Calculations on Ga₈SbAs₇ [F4̄3m, No. 216] with HSE06 yield a density of 5.28 g/cm^3 and an energy relative to the most stable decomposition products of 18 meV/atom.
Calculations on Zn₈MnTa₁₅N₃₂ [P1, No. 1] with r2SCAN yield a density of 9.40 g/cm^3, an energy relative to the most stable decomposition products of 55 meV/atom, an atomization energy per atom of 6.06 eV atom⁻¹ and a Fermi-level density of states of 0.18 per eV per atom.
Calculations on Al54PN53 [R3] with r2SCAN yield a density of 3.25 g/cm^3, an energy relative to the most stable decomposition products of 25 meV/atom and an atomization energy per atom of 5.77 eV atom⁻¹.
With r2SCAN, we obtain for LaPd₂Al₂ [P4/nmm, No. 129] a density of 6.83 g/cm^3, an energy relative to the most stable decomposition products of 0 meV/atom, an atomization energy per atom of 4.75 eV atom⁻¹ and a Fermi-level density of states of 0.71 per eV per atom.
Calculations on Al₃BN₄ [P1, No. 1] (without spin polarization) with r2SCAN yield a density of 3.16 g/cm^3 and an atomization energy per atom of 5.88 eV atom⁻¹.
With r2SCAN, we obtain for MoMnB₂ [Pmmn, No. 59] (without spin polarization) a density of 7.83 g/cm^3, an atomization energy per atom of 5.64 eV atom⁻¹ and a Fermi-level density of states of 0.875 per eV per atom.
Calculations on W₅₄C [P4/mmm, No. 123] (without spin polarization) with r2SCAN yield a density of 19.03 g/cm^3, an atomization energy per atom of 7.92 eV atom⁻¹ and a Fermi-level density of states of 0.423 per eV per atom.
Calculations on ZnGa₂SiN₄ [I4̄2m, No. 121] with r2SCAN yield a density of 5.56 g/cm^3, an energy relative to the most stable decomposition products of 11 meV/atom and an atomization energy per atom of 4.67 eV atom⁻¹.
With r2SCAN, we obtain for MgCd₃O₄ [P4̄3m, No. 215] a density of 5.85 g/cm^3 and an energy relative to the most stable decomposition products of 111 meV/atom.
Calculations on PrTiN₂ [R3̄m, No. 166] with r2SCAN yield a density of 7.00 g/cm^3, an energy relative to the most stable decomposition products of 206 meV/atom and a Fermi-level density of states of 0.31 per eV per atom.
With r2SCAN, we obtain for Sc₂Ni₃P₄ [P4̄m2, No. 115] a density of 5.18 g/cm^3, an energy relative to the most stable decomposition products of 11 meV/atom, an atomization energy per atom of 4.99 eV atom⁻¹ and a Fermi-level density of states of 0.31 per eV per atom.
With r2SCAN+rVV10, we obtain for rock-salt zirconium(III) nitride [Fm3̄m, No. 225] a density of 7.29 g/cm^3, an energy relative to the most stable decomposition products of 16 meV/atom, an atomization energy per atom of 7.41 eV atom⁻¹ and a Fermi-level density of states of 0.32 per eV per atom. In experiments on it, the density is 7.09 g/cm³ (cubic, 298 K) and the cohesive energy is 7.25 eV per atom (NaCl type).
With r2SCAN, we obtain for Y₂ScIn [Cmcm, No. 63] a density of 5.15 g/cm^3, an energy relative to the most stable decomposition products of 26 meV/atom, an atomization energy per atom of 4.02 eV atom⁻¹ and a Fermi-level density of states of 0.76 per eV per atom.
Calculations on Li₅Ni₇O₁₂ [C2, No. 5] with r2SCAN yield a density of 5.26 g/cm^3, an energy relative to the most stable decomposition products of 15 meV/atom and an atomization energy per atom of 4.59 eV atom⁻¹.
Calculations on Yb₂InGe₂ [P4/mbm, No. 127] with r2SCAN+rVV10 yield a density of 9.06 g/cm^3, an energy relative to the most stable decomposition products of -33 meV/atom, an atomization energy per atom of 3.81 eV atom⁻¹ and a Fermi-level density of states of 0.90 per eV per atom.
Calculations on Li₁₁Sr₃ [Immm, No. 71] with r2SCAN+rVV10 yield a density of 1.38 g/cm^3, an energy relative to the most stable decomposition products of 21 meV/atom, an atomization energy per atom of 1.67 eV atom⁻¹ and a Fermi-level density of states of 0.60 per eV per atom.